Formula	Symmetry	Functional	Remark	Result
tetragonal MgCuP	P4/nmm, no. 129	HLE17	-	directionally averaged hole effective mass (harmonic mean) 0.217 m_0
monoclinic Cs2InGaSe4	C2, no. 5	r²SCAN+D4	-	directionally averaged hole effective mass (harmonic mean) 1.339 m_0; largest normal-mode wavenumber at the simulation cell's Brillouin-zone center 265.1 1/cm; ΔH_mix relative to CsGaSe2 (C2/c) and CsInSe2 (C2/c) 5.119 meV atom⁻¹
InAl4P3As2	R3m	MGGAC	-	directionally averaged hole effective mass (harmonic mean) 0.428 m_0
monoclinic Ge2PN3	P2_1, no. 4	SCAN+rVV10	-	directionally averaged hole effective mass (harmonic mean) 0.530 m_0
triclinic Mg2SnPbPAs3	P1, no. 1	optB86b-vdW	doubtful: the gap is so narrow that the bands may be inverted	directionally averaged hole effective mass (harmonic mean) 0.083 m_0
monoclinic NaZrPO5	C2/c, no. 15	DFT (PBEsol)	doubtful	directionally averaged hole effective mass (harmonic mean) 0.846 m_0
rhombohedral In3GaAl3P7	R3m, no. 160	DFT (PBEsol)	-	directionally averaged hole effective mass (harmonic mean) 0.289 m_0; polycrystalline shear modulus in the Voigt-Reuss-Hill approximation 39.42 GPa; Hill-averaged Young's modulus 101.0 GPa; elastic stiffness constant C11 135.6 GPa; elastic stiffness constant C12 49.69 GPa
trigonal CsRb2I3	P-3m1, no. 164	DFT (PBEsol)	-	directionally averaged hole effective mass (harmonic mean) 1.083 m_0; polycrystalline shear modulus in the Voigt-Reuss-Hill approximation 4.97 GPa; Hill-averaged Young's modulus 12.89 GPa; elastic stiffness constant C11 17.01 GPa; elastic stiffness constant C12 5.86 GPa
monoclinic MgCd2STe2	Cm, no. 8	DFT-LDA	doubtful	directionally averaged hole effective mass (harmonic mean) 0.246 m_0
monoclinic Sr2YScAg2Se6	Cm, no. 8	DFT (PBEsol)	-	directionally averaged hole effective mass (harmonic mean) 0.310 m_0; polycrystalline shear modulus in the Voigt-Reuss-Hill approximation 26.90 GPa; Hill-averaged Young's modulus 69.81 GPa; ν (Hill average) 0.297; v_L (polycrystal) 4.056 km/s
half-Heusler ScPtSb	F-43m, no. 216	r2SCAN meta-GGA	-	directionally averaged hole effective mass (harmonic mean) 0.208 m_0
rhombohedral LiCNS	R3m, no. 160	r2SCAN meta-GGA	-	directionally averaged hole effective mass (harmonic mean) 1.399 m_0
BaGa2As2O7	R32	r2SCAN meta-GGA	doubtful	directionally averaged hole effective mass (harmonic mean) 1.852 m_0
rhombohedral Rb3YCl6	R-3, no. 148	HSE06 hybrid DFT	doubtful	directionally averaged hole effective mass (harmonic mean) 4.745 m_0
rhombohedral ZrSn3S5Se3	R3m, no. 160	optB88-vdW	doubtful: the gap is so narrow that the bands may be inverted	directionally averaged hole effective mass (harmonic mean) 0.354 m_0
monoclinic YInF4	C2/c, no. 15	DFT (PBEsol)	-	directionally averaged hole effective mass (harmonic mean) 1.189 m_0; polycrystalline shear modulus in the Voigt-Reuss-Hill approximation 14.36 GPa; Hill-averaged Young's modulus 32.47 GPa; ν (Hill average) 0.131; v_L (polycrystal) 2.847 km/s
In2BiSbS2	Cm	r²SCAN+rVV10	-	directionally averaged hole effective mass (harmonic mean) 0.540 m_0
CsRbLi2S2	P4mm	DFT (PBEsol)	-	directionally averaged hole effective mass (harmonic mean) 1.071 m_0; polycrystalline shear modulus in the Voigt-Reuss-Hill approximation 14.90 GPa; Hill-averaged Young's modulus 36.91 GPa; elastic stiffness constant C11 50.42 GPa; elastic stiffness constant C12 11.18 GPa
orthorhombic Na2Au2Se3S	Amm2, no. 38	DFT (PBEsol)	-	directionally averaged hole effective mass (harmonic mean) 0.773 m_0
TiSiO4	I-4m2	r²SCAN+D3(BJ)-ATM	doubtful	directionally averaged hole effective mass (harmonic mean) 3.475 m_0
Ca5SeS3Te	Cm	WC	-	directionally averaged hole effective mass (harmonic mean) 0.481 m_0
tetragonal Cs2K2OBr2	I4/mmm, no. 139	DFT (PBEsol)	-	directionally averaged hole effective mass (harmonic mean) 1.685 m_0; polycrystalline shear modulus in the Voigt-Reuss-Hill approximation 6.14 GPa; Hill-averaged Young's modulus 16.18 GPa; elastic stiffness constant C11 33.96 GPa; elastic stiffness constant C12 9.92 GPa
YAlAs2	P3m1	r2SCAN meta-GGA	doubtful	directionally averaged hole effective mass (harmonic mean) 1.237 m_0
rhombohedral CsMgN3O6	R3, no. 146	DFT (PBEsol)	doubtful	directionally averaged hole effective mass (harmonic mean) 4.054 m_0